r²SCAN run on Ti4CrGe3 (P-31m) finished: ρ_calc = 6.24 g/cm³, formation energy with respect to competing phases = 23 meV atom⁻¹, energy of cohesion = 4.86 eV atom⁻¹, total DOS at the Fermi energy = 0.49 per eV per atom
r²SCAN run on CsCl-type MnHg finished: ρ_calc = 11.62 g/cm³, formation energy with respect to competing phases = 41 meV atom⁻¹, energy of cohesion = 1.80 eV atom⁻¹, total DOS at the Fermi energy = 0.46 per eV per atom
r2SCAN+rVV10 run on thiourea (CH4N2S) (Pnma) finished: ρ_calc = 1.53 g/cm³, formation energy with respect to competing phases = 20 meV atom⁻¹, energy of cohesion = 3.97 eV atom⁻¹
r²SCAN run on ZrNbAl6 (P4/mmm) finished: ρ_calc = 4.33 g/cm³, formation energy with respect to competing phases = 22 meV atom⁻¹, energy of cohesion = 4.69 eV atom⁻¹, total DOS at the Fermi energy = 0.22 per eV per atom
r²SCAN run on La2Si3O9 (P6_3/m) finished: ρ_calc = 4.15 g/cm³, formation energy with respect to competing phases = 43 meV atom⁻¹, energy of cohesion = 6.73 eV atom⁻¹
r²SCAN run on Nb2Mo (I4/mmm), nonmagnetic calculation finished: ρ_calc = 9.11 g/cm³, energy of cohesion = 6.26 eV atom⁻¹, total DOS at the Fermi energy = 0.85 per eV per atom
r²SCAN run on Sc3Se (P-6m2) finished: ρ_calc = 3.78 g/cm³, formation energy with respect to competing phases = 83 meV atom⁻¹, energy of cohesion = 4.49 eV atom⁻¹, total DOS at the Fermi energy = 0.69 per eV per atom
r2SCAN+rVV10 run on In15WSe16S8 (Cm) finished: ρ_calc = 4.47 g/cm³, energy of cohesion = 3.44 eV atom⁻¹
r2SCAN+rVV10 run on zirconium dichloride (ZrCl2) (P6_3/mmc) finished: ρ_calc = 4.19 g/cm³, formation energy with respect to competing phases = -102 meV atom⁻¹, energy of cohesion = 4.91 eV atom⁻¹
r²SCAN run on LiMg6GaO8 (Fm-3m) finished: ρ_calc = 3.96 g/cm³, formation energy with respect to competing phases = 4 meV atom⁻¹, energy of cohesion = 5.12 eV atom⁻¹
r²SCAN run on Ti3Cu4Ga4 (Immm) finished: ρ_calc = 7.21 g/cm³, formation energy with respect to competing phases = 23 meV atom⁻¹, energy of cohesion = 4.06 eV atom⁻¹, total DOS at the Fermi energy = 0.45 per eV per atom
r2SCAN+rVV10 run on CrTiN2 (R-3m) finished: ρ_calc = 5.82 g/cm³, formation energy with respect to competing phases = 30 meV atom⁻¹, energy of cohesion = 6.01 eV atom⁻¹, total DOS at the Fermi energy = 0.25 per eV per atom